compound, symmetry, case, functional, result
Pd2CoSi, Pnma, "double counting: fixed, bands: r2scan, kelvin: 600", "r²SCAN+DMFT at 600 K with a fixed double counting, paramagnetic", paramagnet's gap by DMFT 0.0 eV; paramagnet's largest lasting local moment along one axis by DMFT 0.86 μB; largest instantaneous local moment along one axis by DMFT 1.53 μB
Ni14Mn3Fe6Si7O40, "Cm, no. 8", -, HSE06 hybrid DFT, computed band gap 0.8 eV
Cu2ScAlCr8S16, "P-4m2, no. 115", (110) face, r2SCAN meta-GGA, surface energy 0.6 J/m2
SrRu2As2, I4/mmm, -, r2SCAN meta-GGA, density 7.34 g/cm³; cohesive energy 4.79 eV/atom; states at Fermi level 0.325 per eV per atom